Calculated properties

At the PET-OMat-S (machine-learned potential) level, CoCu (P-3m1) shows a heat of formation of 0.21 eV/atom.
According to MACE-MPA-0 (machine-learned potential), B2Ga2InSb5 (R3m) has a heat of formation of 0.24 eV/atom.
According to PET-MAD-S 1.6 (machine-learned potential), Ag2AlSbSe4 (Cmme) has a heat of formation of -0.35 eV/atom.
According to r2SCAN meta-GGA, CsRbK2Ca4As4 (I4mm) has a heat of formation of -1.04 eV/atom.
At the PET-OMat-S (machine-learned potential) level, GePtSiTa2 (I4/m) shows a heat of formation of -0.34 eV/atom.
According to HSE06 hybrid DFT, Se3SnTh (P2_1/m) has a heat of formation of -1.34 eV/atom.
According to WC, lithium tetrathioantimonate (Li3SbS4) (I4/mmm) has a heat of formation of -0.81 eV/atom.
At the MS0 level, BaGe2IrPt (I-4m2) shows a heat of formation of -0.70 eV/atom.
According to HSE06 hybrid DFT, Zr4NiCu (I422) (remark: doubtful: it includes the strain energy of another functional's geometry) has a heat of formation of -0.15 eV/atom.
According to HSE06 hybrid DFT, F6InK3 (I4/m) has a heat of formation of -2.84 eV/atom.
According to DFT-LDA, CeMgP2Ru2 (P-3m1) has a heat of formation of -0.78 eV/atom.
According to r²SCAN+rVV10, Se4SnTe2W2 (P3m1) has a heat of formation of -0.32 eV/atom.
According to SevenNet-0 (machine-learned potential), F2HTl (R-3m) has a heat of formation of -1.75 eV/atom.
According to HSE06 hybrid DFT, Ba2BiBr (R-3m) has a heat of formation of -1.66 eV/atom.
According to DFT-LDA, CdPbSe4Sn2 (Cmmm) (remark: doubtful: it includes the strain energy of another functional's geometry) has a heat of formation of -0.44 eV/atom.
At the SOGGA level, AgAsKRb (P2_1/m) (remark: doubtful: it includes the strain energy of another functional's geometry) shows a heat of formation of -0.30 eV/atom.
According to r²SCAN+rVV10, ordered Zr0.5Hf0.5Se2 (P2/m) (remark: doubtful: it includes the strain energy of another functional's geometry) has a heat of formation of -1.56 eV/atom.
At the PET-OMAD-S+D3(BJ) (machine-learned potential) level, AuCl4Na (P2_1/c) shows a heat of formation of -0.91 eV/atom.
At the DFT (PBEsol) level, IrTi7 (Fm-3m) shows a heat of formation of -0.11 eV/atom.
According to PET-OMat-S (machine-learned potential), Au5CoFe3Ni (Pm) has a heat of formation of 0.15 eV/atom.
At the SevenNet-l3i5 (machine-learned potential) level, Lu3O3Sb (C2/m) shows a heat of formation of -2.88 eV/atom.
At the DFT (PBEsol) level, Ni5Ta3 (Cmmm) shows a heat of formation of -0.20 eV/atom.
According to MS-B86bl, CdO4SnZn2 (P2/m) (remark: doubtful: it includes the strain energy of another functional's geometry) has a heat of formation of -0.87 eV/atom.
According to MACE-MPA-0 (machine-learned potential), Pb4SeSn4Te7 (R3m) has a heat of formation of -0.38 eV/atom.
According to MS2, AsBaMn (P4/nmm) (remark: doubtful: it includes the strain energy of another functional's geometry) has a heat of formation of -0.59 eV/atom.
According to optB86b-vdW, BaHf4O12Sr3 (Amm2) (remark: doubtful: it includes the strain energy of another functional's geometry) has a heat of formation of -3.66 eV/atom.
At the MS2 level, BaFeLaO6Ta (I-4) shows a heat of formation of -2.87 eV/atom.
According to RPA@r²SCAN, C2Ge3Pb (P3m1) has a heat of formation of 0.79 eV/atom.
At the SevenNet-l3i5 (machine-learned potential) level, Al5FeY3 (P-62m) (remark: not the ground state) shows a heat of formation of -0.46 eV/atom.
According to DFT (PBEsol), CaN2Ti (I-42d) has a heat of formation of -1.46 eV/atom.
According to LAK, Ba3O8Si2Sr (Amm2) (remark: doubtful: it includes the strain energy of another functional's geometry) has a heat of formation of -2.89 eV/atom.
According to PET-OMAD-S (machine-learned potential), Ge6SiSn5 (P3m1) has a heat of formation of 0.06 eV/atom.